{"compound": "Fe3Al", "system": "(10-10) thin film, ~9 Å thick ({10-10} of the parent hexagonal lattice)", "method": "MS-B86bl", "D(E) averaged from about 0.2 eV below to about 0.2 eV above EF [states/eV per atom]": 0.735, "spin polarisation near the Fermi level [%]": -35.32, "maximum atom-resolved spin moment [μB]": 2.522}
{"compound": "TaVB3", "space_group": "Cmcm, #63", "system": "(001) surface plane, 7.6 Å slab", "method": "HSE06", "D(E) averaged from about 0.2 eV below to about 0.2 eV above EF [states/eV per atom]": 0.192}
{"compound": "Hf8Sn", "space_group": "I4/mmm, #139", "system": "(100) surface plane, 14.2 Å slab", "method": "r2SCAN", "D(E) averaged from about 0.2 eV below to about 0.2 eV above EF [states/eV per atom]": 0.999}
{"compound": "LaCuIn", "space_group": "P-62m", "system": "(10-10) surface, 19.3 Å film", "method": "BEEF-vdW", "D(E) averaged from about 0.2 eV below to about 0.2 eV above EF [states/eV per atom]": 0.779}
{"compound": "Ti2Ta2C3", "space_group": "C2/m, #12", "system": "(001) surface plane, 10.4 Å slab", "method": "r2SCAN", "D(E) averaged from about 0.2 eV below to about 0.2 eV above EF [states/eV per atom]": 0.461}
{"compound": "CaPdGa2Ge", "space_group": "I4mm", "method": "PBEsol", "D(E) averaged from about 0.2 eV below to about 0.2 eV above EF [states/eV per atom]": 0.323}
{"compound": "Ir3Co4", "space_group": "I4/mmm, #139", "system": "(101) surface plane, 7.9 Å slab", "method": "r2SCAN", "D(E) averaged from about 0.2 eV below to about 0.2 eV above EF [states/eV per atom]": 0.967, "spin polarisation near the Fermi level [%]": -36.29, "maximum atom-resolved spin moment [μB]": 2.207}
{"compound": "CrMoAs2", "space_group": "Pmc21, #26", "method": "v2-sregTM", "D(E) averaged from about 0.2 eV below to about 0.2 eV above EF [states/eV per atom]": 0.767}
{"compound": "Au2Sn3", "space_group": "P63/mmc, #194", "method": "rev-vdW-DF2", "D(E) averaged from about 0.2 eV below to about 0.2 eV above EF [states/eV per atom]": 0.441}
{"compound": "Sc2Rh4ZnSn", "space_group": "R-3m, #166", "system": "(10-10) surface plane, 3.8 Å slab", "method": "r2SCAN", "D(E) averaged from about 0.2 eV below to about 0.2 eV above EF [states/eV per atom]": 0.425}
{"compound": "NiCu3", "space_group": "P4/mmm, #123", "system": "(110) surface plane, 5.3 Å slab", "method": "HSE06", "D(E) averaged from about 0.2 eV below to about 0.2 eV above EF [states/eV per atom]": 0.355}
{"compound": "Ti6In2N", "space_group": "Fm-3m, #225", "system": "(111) surface plane, 9.5 Å slab", "method": "r2SCAN", "D(E) averaged from about 0.2 eV below to about 0.2 eV above EF [states/eV per atom]": 1.193}
{"compound": "Ca5PdAg4", "space_group": "P4/mmm", "system": "(101) surface, 14.1 Å film", "method": "HISS", "D(E) averaged from about 0.2 eV below to about 0.2 eV above EF [states/eV per atom]": 0.437}
{"compound": "Pt4NiAu", "space_group": "P4/mmm, #123", "method": "HSE06", "D(E) averaged from about 0.2 eV below to about 0.2 eV above EF [states/eV per atom]": 0.471, "maximum atom-resolved spin moment [μB]": 1.319}
{"compound": "YCo2P2", "space_group": "P4/nmm, #129", "method": "HSE06", "D(E) averaged from about 0.2 eV below to about 0.2 eV above EF [states/eV per atom]": 0.300, "spin polarisation near the Fermi level [%]": -6.57, "maximum atom-resolved spin moment [μB]": 1.105}
{"compound": "Hf6NiSe2", "space_group": "P-62m, #189", "method": "HSE06", "D(E) averaged from about 0.2 eV below to about 0.2 eV above EF [states/eV per atom]": 0.399}
{"compound": "RhAs", "space_group": "Pnma", "method": "HSE06", "D(E) averaged from about 0.2 eV below to about 0.2 eV above EF [states/eV per atom]": 0.291}
{"compound": "NpPd2Si2", "space_group": "I4/mmm", "system": "(100) surface, 6.0 Å film", "method": "PBEsol", "remark": "not the ground state", "D(E) averaged from about 0.2 eV below to about 0.2 eV above EF [states/eV per atom]": 1.808, "spin polarisation near the Fermi level [%]": 63.73, "maximum atom-resolved spin moment [μB]": 3.780}
{"compound": "Au6Cu5In", "space_group": "P2/m, #10", "system": "(001) surface plane, 13.3 Å slab", "method": "r2SCAN", "D(E) averaged from about 0.2 eV below to about 0.2 eV above EF [states/eV per atom]": 0.265}
{"compound": "La2Co2Ge2N", "space_group": "C2/m, #12", "method": "vdW-DF3-opt2", "D(E) averaged from about 0.2 eV below to about 0.2 eV above EF [states/eV per atom]": 0.875}
{"compound": "MoRu6Al5", "space_group": "Immm", "system": "(001) surface, 6.3 Å film", "method": "HISS", "D(E) averaged from about 0.2 eV below to about 0.2 eV above EF [states/eV per atom]": 0.272}
{"compound": "BaGa2Al4", "space_group": "Cmmm, #65", "system": "(110) surface plane, 8.6 Å slab", "method": "LDA", "remark": "doubtful", "D(E) averaged from about 0.2 eV below to about 0.2 eV above EF [states/eV per atom]": 0.395}
{"compound": "Hf4GeC2Bi", "space_group": "P-6m2, #187", "method": "HSE06", "D(E) averaged from about 0.2 eV below to about 0.2 eV above EF [states/eV per atom]": 0.353}
{"compound": "WAl", "space_group": "P4/nmm", "method": "HSE06", "D(E) averaged from about 0.2 eV below to about 0.2 eV above EF [states/eV per atom]": 0.298, "avg. Fermi velocity vF [10⁵ m/s]": 6.627}
{"compound": "NbW4Mo", "space_group": "P3m1", "system": "(11-20) surface, 9.0 Å film", "method": "PBEsol", "remark": "doubtful", "D(E) averaged from about 0.2 eV below to about 0.2 eV above EF [states/eV per atom]": 0.666}
{"compound": "V5Pt4Ni", "space_group": "P4/mmm, #123", "system": "(101) surface plane, 7.9 Å slab", "method": "PBEsol", "D(E) averaged from about 0.2 eV below to about 0.2 eV above EF [states/eV per atom]": 1.153}
{"compound": "Ti2Nb5Mo", "space_group": "I4/mmm, #139", "system": "(100) surface plane, 6.8 Å slab", "method": "rev-vdW-DF2", "D(E) averaged from about 0.2 eV below to about 0.2 eV above EF [states/eV per atom]": 1.354}
{"compound": "Sc4IrCoNi2", "space_group": "R-3m, #166", "system": "(11-20) surface plane, 6.6 Å slab", "method": "r²SCAN+rVV10", "D(E) averaged from about 0.2 eV below to about 0.2 eV above EF [states/eV per atom]": 0.715}
{"compound": "W4C3", "space_group": "R-3m, #166", "system": "(11-20) surface plane, 4.5 Å slab", "method": "r²SCAN+rVV10", "D(E) averaged from about 0.2 eV below to about 0.2 eV above EF [states/eV per atom]": 0.568}
{"compound": "ordered Ta0.5Nb0.5Se4", "space_group": "P422, #89", "method": "r2SCAN", "D(E) averaged from about 0.2 eV below to about 0.2 eV above EF [states/eV per atom]": 0.244}
{"compound": "HfAuAl", "space_group": "P63/mmc, #194", "system": "(11-20) surface plane, 8.9 Å slab", "method": "LDA", "D(E) averaged from about 0.2 eV below to about 0.2 eV above EF [states/eV per atom]": 0.942}
{"compound": "Pd5S2", "space_group": "C2/c, #15", "system": "(001) surface plane, 13.4 Å slab", "method": "PBEsol", "D(E) averaged from about 0.2 eV below to about 0.2 eV above EF [states/eV per atom]": 0.461}